First-principles data

Sc₅AsS₄ (space group No. 71) | r²SCAN+rVV10 | density 3.93 g/cm³ | energy above competing phases 12 meV/atom | cohesive energy 5.69 eV/atom | states at Fermi level 0.47 per eV per atom
AgMg2InTe4 (space group I-42m) | DFT-r2SCAN | density 4.78 g/cm³ | energy above competing phases 8 meV/atom | cohesive energy 2.93 eV/atom
K₃Mg₂Cl₇ (space group No. 139) | r²SCAN+rVV10 | density 2.25 g/cm³ | energy above competing phases 16 meV/atom | cohesive energy 3.58 eV/atom
SrLaMnSbO₆ (space group No. 7) | r²SCAN+U | density 6.25 g/cm³ | energy above competing phases -23 meV/atom
BaCuSi2O6 (space group I4/mmm) | DFT-r2SCAN | density 4.22 g/cm³ | energy above competing phases 7 meV/atom | cohesive energy 5.92 eV/atom
SbSiTe₃ (space group No. 148) | DFT-r2SCAN | density 5.18 g/cm³ | energy above competing phases -22 meV/atom | cohesive energy 2.95 eV/atom
Ba2ZrO4 (space group Pbam) | DFT-r2SCAN | density 6.00 g/cm³ | energy above competing phases 120 meV/atom | cohesive energy 6.28 eV/atom
Lu₃Pd₄Si₄ (space group No. 71), no spin | r²SCAN+rVV10 | density 9.16 g/cm³ | cohesive energy 5.55 eV/atom | states at Fermi level 0.504 per eV per atom
nickelous oxide (space group No. 225) | DFT-r2SCAN | density 6.88 g/cm³ | cohesive energy 4.91 eV/atom; vs measured: density 6.67 g/cm³ (bunsenite), cohesive energy 4.7237 eV per atom (cubic, 0 K)
ScZr₃Co₂ (space group No. 67) | DFT-r2SCAN | density 6.49 g/cm³ | energy above competing phases 87 meV/atom | cohesive energy 5.24 eV/atom | states at Fermi level 0.89 per eV per atom
BaBi₂ (space group No. 63) | r²SCAN+rVV10 | density 8.37 g/cm³ | energy above competing phases 31 meV/atom | cohesive energy 3.23 eV/atom | states at Fermi level 0.24 per eV per atom
LSO (lutetium monosilicate) | r²SCAN+rVV10 | density 7.53 g/cm³ | energy above competing phases -11 meV/atom | cohesive energy 7.20 eV/atom; vs measured: density 7.4 g/cm³
UPt2Si (space group Cmcm) | DFT-r2SCAN | density 15.31 g/cm³ | energy above competing phases 42 meV/atom | cohesive energy 6.30 eV/atom | states at Fermi level 0.40 per eV per atom
MgV₂Ga₄ (space group No. 139) | DFT-r2SCAN | density 6.06 g/cm³ | energy above competing phases -6 meV/atom | cohesive energy 3.48 eV/atom | states at Fermi level 0.18 per eV per atom
Sr₆CdZr(BO₃)₆ (space group No. 148) | DFT-r2SCAN | density 4.45 g/cm³ | energy above competing phases 0 meV/atom | cohesive energy 6.30 eV/atom
PdAs2O6 (space group P-31m) | DFT-r2SCAN | density 6.15 g/cm³ | energy above competing phases -22 meV/atom
Mg₂HgSe₃ (space group No. 119) | r²SCAN+rVV10 | density 5.00 g/cm³ | energy above competing phases 31 meV/atom | cohesive energy 3.11 eV/atom
MnRh4 (space group I4/m) | DFT-r2SCAN | density 11.27 g/cm³ | energy above competing phases 12 meV/atom | cohesive energy 5.16 eV/atom | states at Fermi level 1.15 per eV per atom
Cu₁₁Mn₁₃O₃₂ (space group No. 155) | r²SCAN+U | density 5.56 g/cm³ | energy above competing phases 15 meV/atom
Sr₈Fe₃N₈ (space group No. 12) | DFT-r2SCAN | density 4.56 g/cm³ | energy above competing phases 13 meV/atom | cohesive energy 4.29 eV/atom | states at Fermi level 0.19 per eV per atom
K2NiF4-type Sr₂MnO₄ | DFT-r2SCAN | density 5.47 g/cm³ | energy above competing phases -5 meV/atom | cohesive energy 5.37 eV/atom
magnesium zirconium trioxide (space group No. 148) | DFT-r2SCAN | density 4.69 g/cm³ | energy above competing phases 73 meV/atom | cohesive energy 6.54 eV/atom
K₂Hg₆Sn (space group No. 164) | DFT-r2SCAN | density 8.91 g/cm³ | energy above competing phases 15 meV/atom | cohesive energy 1.09 eV/atom | states at Fermi level 0.39 per eV per atom
Sc₈CN₃ (space group No. 166) | DFT-r2SCAN | density 3.50 g/cm³ | energy above competing phases 25 meV/atom | cohesive energy 5.74 eV/atom | states at Fermi level 0.59 per eV per atom
Th2CN (space group R-3m) | DFT-r2SCAN | density 11.05 g/cm³ | energy above competing phases -3 meV/atom | cohesive energy 7.16 eV/atom | states at Fermi level 0.31 per eV per atom
K₈Li₈Pb₇SiF₄₈ (space group No. 149) | PBE0 | density 3.88 g/cm³ | energy above competing phases 3 meV/atom
Ba7La16Cu4CoPt4O40 (space group P1) | DFT-HSE06 | density 7.32 g/cm³ | energy above competing phases 43 meV/atom
Fe₅In₃Si₂ (space group No. 63) | DFT-r2SCAN | density 7.38 g/cm³ | energy above competing phases 162 meV/atom | cohesive energy 3.98 eV/atom | states at Fermi level 0.41 per eV per atom
copper scandium oxide (space group No. 166) | DFT-r2SCAN | density 5.42 g/cm³ | cohesive energy 5.71 eV/atom
KYSiS₄ (space group No. 4) | DFT-r2SCAN | density 2.72 g/cm³ | energy above competing phases -38 meV/atom | cohesive energy 4.71 eV/atom
Hf₂Ti₃N₄ (space group No. 164) | DFT-r2SCAN | density 8.96 g/cm³ | energy above competing phases 65 meV/atom | cohesive energy 6.84 eV/atom | states at Fermi level 0.37 per eV per atom
Ti₆GaGe (space group No. 187) | DFT-r2SCAN | density 5.56 g/cm³ | energy above competing phases 28 meV/atom | cohesive energy 4.75 eV/atom | states at Fermi level 0.56 per eV per atom